First-principles data

r2SCAN+U gives trigonal NaLiUI6 (P-31c) a mean atoms-in-molecules (AIM) charge on Na of 0.88 e, a mean atoms-in-molecules (AIM) charge on Li of 0.91 e, a mean atoms-in-molecules (AIM) charge on U of 2.05 e and a mean atoms-in-molecules (AIM) charge on I of -0.64 e.
r2SCAN+U predicts that monoclinic Cs2NpF7 (C2/c) has a mean atoms-in-molecules (AIM) charge on Cs of 0.94 e, a mean atoms-in-molecules (AIM) charge on Np of 3.10 e and a mean atoms-in-molecules (AIM) charge on F of -0.71 e.
DFT (r2SCAN) gives orthorhombic Y5Pt2Au2 (Cmce) a mean atoms-in-molecules (AIM) charge on Y of 1.68 e, a mean atoms-in-molecules (AIM) charge on Pt of -2.17 e and a mean atoms-in-molecules (AIM) charge on Au of -2.04 e.
r2SCAN+U predicts that tetragonal HfTiMoO6 (P42nm) has a mean atoms-in-molecules (AIM) charge on Hf of 2.74 e, a mean atoms-in-molecules (AIM) charge on Ti of 2.43 e, a mean atoms-in-molecules (AIM) charge on Mo of 2.41 e and a mean atoms-in-molecules (AIM) charge on O of -1.26 e.
DFT (r2SCAN) gives MnPtGe (P-6m2) a mean atoms-in-molecules (AIM) charge on Mn of 0.95 e, a mean atoms-in-molecules (AIM) charge on Pt of -1.06 e and a mean atoms-in-molecules (AIM) charge on Ge of 0.11 e.
DFT (r2SCAN) gives monoclinic Ba8RhPd2In (P2/m) a mean atoms-in-molecules (AIM) charge on Ba of 0.93 e, a mean atoms-in-molecules (AIM) charge on Rh of -1.95 e, a mean atoms-in-molecules (AIM) charge on Pd of -1.75 e and a mean atoms-in-molecules (AIM) charge on In of -2.01 e.
r2SCAN+rVV10 predicts that triclinic C8H12BClN4Se2Zn (P-1) has a mean atoms-in-molecules (AIM) charge on Cl of -0.69 e.
DFT (r2SCAN) predicts that CaAl4O7 (Pmn21) has a mean atoms-in-molecules (AIM) charge on Ca of 1.68 e, a mean atoms-in-molecules (AIM) charge on Al of 2.56 e and a mean atoms-in-molecules (AIM) charge on O of -1.70 e.
r2SCAN+rVV10 predicts that triclinic Rb4Th2(P2Se6)3 (P-1) has a mean atoms-in-molecules (AIM) charge on Rb of 0.83 e, a mean atoms-in-molecules (AIM) charge on Th of 2.23 e, a mean atoms-in-molecules (AIM) charge on P of 0.40 e and a mean atoms-in-molecules (AIM) charge on Se of -0.57 e.
DFT (r2SCAN) predicts that CeMgS3 (P21/m) has a mean atoms-in-molecules (AIM) charge on Ce of 1.97 e, a mean atoms-in-molecules (AIM) charge on Mg of 1.70 e and a mean atoms-in-molecules (AIM) charge on S of -1.22 e.
DFT (r2SCAN) gives YAg7Zn5 (Imm2) a mean atoms-in-molecules (AIM) charge on Y of 1.77 e, a mean atoms-in-molecules (AIM) charge on Ag of -0.32 e and a mean atoms-in-molecules (AIM) charge on Zn of 0.09 e.
r2SCAN+rVV10 gives monoclinic In2ZrI4Cl2 (C2/m) a mean atoms-in-molecules (AIM) charge on In of 0.71 e, a mean atoms-in-molecules (AIM) charge on Zr of 2.18 e, a mean atoms-in-molecules (AIM) charge on I of -0.56 e and a mean atoms-in-molecules (AIM) charge on Cl of -0.69 e.
DFT (r2SCAN) gives orthorhombic Y3Ni4Ga4 (Immm) a mean atoms-in-molecules (AIM) charge on Y of 1.71 e, a mean atoms-in-molecules (AIM) charge on Ni of -0.74 e and a mean atoms-in-molecules (AIM) charge on Ga of -0.55 e.
DFT (r2SCAN) gives orthorhombic Y4InCBi (Cmcm) a mean atoms-in-molecules (AIM) charge on Y of 1.62 e, a mean atoms-in-molecules (AIM) charge on In of -2.23 e, a mean atoms-in-molecules (AIM) charge on C of -2.32 e and a mean atoms-in-molecules (AIM) charge on Bi of -1.91 e.
DFT (r2SCAN) gives tetragonal Pt4Cu3Al (I4/mmm) a mean atoms-in-molecules (AIM) charge on Pt of -0.82 e, a mean atoms-in-molecules (AIM) charge on Cu of 0.37 e and a mean atoms-in-molecules (AIM) charge on Al of 2.20 e.
DFT (r2SCAN) predicts that CoRhP (P4/nmm) has a mean atoms-in-molecules (AIM) charge on Co of 0.19 e, a mean atoms-in-molecules (AIM) charge on Rh of 0.02 e and a mean atoms-in-molecules (AIM) charge on P of -0.21 e.
r2SCAN+U predicts that trigonal NaMnCrF6 (P321) has a mean atoms-in-molecules (AIM) charge on Na of 0.91 e, a mean atoms-in-molecules (AIM) charge on Mn of 1.67 e, a mean atoms-in-molecules (AIM) charge on Cr of 2.05 e and a mean atoms-in-molecules (AIM) charge on F of -0.77 e.
r2SCAN+U predicts that orthorhombic Ba2LaTi3O9 (Cmmm) has a mean atoms-in-molecules (AIM) charge on Ba of 1.56 e, a mean atoms-in-molecules (AIM) charge on La of 2.17 e, a mean atoms-in-molecules (AIM) charge on Ti of 2.27 e and a mean atoms-in-molecules (AIM) charge on O of -1.35 e.
DFT (r2SCAN) gives orthorhombic Zr2AsPS2 (Imm2) a mean atoms-in-molecules (AIM) charge on Zr of 1.96 e, a mean atoms-in-molecules (AIM) charge on As of -0.72 e, a mean atoms-in-molecules (AIM) charge on P of -0.96 e and a mean atoms-in-molecules (AIM) charge on S of -1.12 e.
DFT (r2SCAN) gives tetragonal TiNbN2 (P4/mmm) a mean atoms-in-molecules (AIM) charge on Ti of 1.76 e, a mean atoms-in-molecules (AIM) charge on Nb of 1.94 e and a mean atoms-in-molecules (AIM) charge on N of -1.85 e.
DFT (r2SCAN) predicts that hexagonal NbRhGa (P63/mmc) has a mean atoms-in-molecules (AIM) charge on Nb of 0.98 e, a mean atoms-in-molecules (AIM) charge on Rh of -1.02 e and a mean atoms-in-molecules (AIM) charge on Ga of 0.04 e.
DFT (r2SCAN) predicts that orthorhombic CaMg12Zn5 (Immm) has a mean atoms-in-molecules (AIM) charge on Ca of 1.13 e, a mean atoms-in-molecules (AIM) charge on Mg of 0.93 e and a mean atoms-in-molecules (AIM) charge on Zn of -2.37 e.
DFT (r2SCAN) predicts that orthorhombic BiCdS2Cl (Pnma) has a mean atoms-in-molecules (AIM) charge on Bi of 1.40 e, a mean atoms-in-molecules (AIM) charge on Cd of 1.09 e, a mean atoms-in-molecules (AIM) charge on S of -0.90 e and a mean atoms-in-molecules (AIM) charge on Cl of -0.69 e.
DFT (r2SCAN) gives orthorhombic Ca3Rh2Sn7 (Cmmm) a mean atoms-in-molecules (AIM) charge on Ca of 1.40 e, a mean atoms-in-molecules (AIM) charge on Rh of -1.13 e and a mean atoms-in-molecules (AIM) charge on Sn of -0.28 e.
r2SCAN+rVV10 predicts that monoclinic Ba8AsN2 (C2/m) has a mean atoms-in-molecules (AIM) charge on Ba of 0.71 e, a mean atoms-in-molecules (AIM) charge on As of -1.91 e and a mean atoms-in-molecules (AIM) charge on N of -1.88 e.
DFT (r2SCAN) gives cubic Mg3Ta2Al18 (Fd-3m) a mean atoms-in-molecules (AIM) charge on Mg of 1.51 e, a mean atoms-in-molecules (AIM) charge on Ta of -2.85 e and a mean atoms-in-molecules (AIM) charge on Al of 0.07 e.
DFT (r2SCAN) gives hexagonal TaIrGa (P-6m2) a mean atoms-in-molecules (AIM) charge on Ta of 1.31 e, a mean atoms-in-molecules (AIM) charge on Ir of -1.40 e and a mean atoms-in-molecules (AIM) charge on Ga of 0.09 e.
DFT (r2SCAN) predicts that SrLa7 (Fm-3m) has a mean atoms-in-molecules (AIM) charge on Sr of 0.90 e and a mean atoms-in-molecules (AIM) charge on La of -0.13 e.
DFT (r2SCAN) gives Li2PbGeO4 (Pmn21) a mean atoms-in-molecules (AIM) charge on Li of 0.90 e, a mean atoms-in-molecules (AIM) charge on Pb of 1.34 e, a mean atoms-in-molecules (AIM) charge on Ge of 2.40 e and a mean atoms-in-molecules (AIM) charge on O of -1.39 e.
r2SCAN+U+rVV10 gives orthorhombic NaMnIn2Cl5 (Cmc21) a mean atoms-in-molecules (AIM) charge on Na of 0.88 e, a mean atoms-in-molecules (AIM) charge on Mn of 1.43 e, a mean atoms-in-molecules (AIM) charge on In of 0.79 e and a mean atoms-in-molecules (AIM) charge on Cl of -0.78 e.
r2SCAN+rVV10 gives orthorhombic NaPbCl3 (Cmcm) a mean atoms-in-molecules (AIM) charge on Na of 0.90 e, a mean atoms-in-molecules (AIM) charge on Pb of 1.32 e and a mean atoms-in-molecules (AIM) charge on Cl of -0.74 e.
r2SCAN+rVV10 predicts that orthorhombic Tl3AtBr2 (Immm) has a mean atoms-in-molecules (AIM) charge on Tl of 0.62 e, a mean atoms-in-molecules (AIM) charge on At of -0.50 e and a mean atoms-in-molecules (AIM) charge on Br of -0.68 e.